Task: estimate the HSE06-D3(BJ)//r2SCAN+rVV10 with a ωB97M-V cluster correction result for the etch step (*Si)SiH2F + H(g) → *Si• + SiH3F(g) (H• breaking the last Si-Si back bond) on H-covered Si(111) with one adatom bound to each topmost Si (1.15 nm² cell) (remark: not checked against measurements).
Answer: binding energy of the reactant to the surface (negative if bound) 0.02 eV, ΣE(isolated products) − ΣE(isolated reactants) -0.98 eV, energy of the adsorbed products relative to the separated reactants -1.23 eV and desorption energy of the gas-phase product 0.25 eV

Task: estimate the r2SCAN+rVV10 result for one Ta atom on free-standing pristine monolayer 1H-WSe₂, at 6% biaxial tension (remark: not checked against measurements).
Answer: energy barrier for passing through the monolayer from its lowest-energy site 4.84 eV

Q: What does HISS + transition-state theory with a kT/h prefactor give for a dangling bond of N3≡Ga• type near the GaN(0001)/HfO₂ interface (0.7 Å into the GaN from interface 1, the Ga face, (0001), of GaN against HfO2, total charge 0, reaction: Ga-H + H′2 → Ga-H′ + HH′) (remark: one path at one site in one model; not checked against measurements)?
A: The decadic logarithm of the forward rate constant in 1/s, corrected for zero-point energy, at 125 °C is -6.2, the decadic logarithm of the forward rate constant in 1/s, corrected for zero-point energy, at 400 °C is 1.8, the log10 kr (s⁻¹, ZPE-corrected, T = 125 °C) is -6.2 and the log10 kr (s⁻¹, ZPE-corrected, T = 400 °C) is 1.8.

Task: estimate the optB88-vdW//rev-vdW-DF2 result for Al(N(CH3)2)2(iPr-amd) adsorbed on Al-terminated Ni2Al3(10-11) (iPr-amd: N,N'-diisopropylacetamidinate) (remark: the same calculation in rev-vdW-DF2 missed its lab check on binding energies).
Answer: harmonic free energy of adsorption at 10 Pa and 200 °C -0.74 eV, harmonic free energy of adsorption at 10 Pa and 300 °C -0.36 eV and harmonic free energy of adsorption at 10 Pa and 400 °C 0.01 eV

Q: What does DFT (r2SCAN) give for O on C's site at the Frank partial of interstitial type in C (space group Fd-3m) (Burgers vector 1/3⟨111⟩, line along ⟨110⟩, fault plane (111), core structure: 5/7 ring, with every atom fourfold, one defect per 10.1 Å of line)?
A: The shortest interatomic distance from O in the bulk crystal (charge state 0) is 1.42 angstrom, the Lowdin charge of O, bulk defect in charge state 0 is -0.28 e and the bulk defect relaxation volume (q = 0) is 4.3 Å³.

Q: What does LAK on r2SCAN geometries give for an O atom (bonded to 2 In and 2 Zn; 3.31 Å from the defect) at an O vacancy (charge +2; the missing O was bonded to 2 In and 1 Zn; nearest metals Zn at 2.3 Å, In at 2.3 Å, In at 2.5 Å, Zn at 3.0 Å and Zn at 3.1 Å) in amorphous indium-zinc oxide (5:1 In:Zn) (remark: such values missed their lab check; a learned potential made the glass)?
A: The ¹⁷O quadrupole coupling C_Q (eQV_zz/h) is 2.33 MHz.

Task: estimate the r2SCAN+rVV10 result for β-Si₃N₄(0001) with 6.0 OH and 6.0 NH per nm², after adsorbing 4.0 HF per nm² (1.50 nm² cell) (remark: a rebuilt layer, which a real surface needn't reach; the starting surface has a lower form).
Answer: mean Bader charge per added fluorine atom bonded to 1 Si -0.88 e and mean bonded F-Si interatomic distance, added F attached to 1 Si 1.592 angstrom

Q: What does LC-ωPBE-D3(BJ)/SMD//B3LYP-D4 give for the Si–H bond-breaking reaction of the model silicon cluster Si(SiH₃)₃-H with OH⁻ in water (2 further explicit waters, etchant at 1 mol/L, associative path) (remark: this method missed its lab check; in ωB97M-V/SMD it lies below a neighboring minimum, so is no barrier from that side)?
A: The TS3 free energy referenced to the free reactants (H transfer, 25 °C) is 54.1 kJ/mol.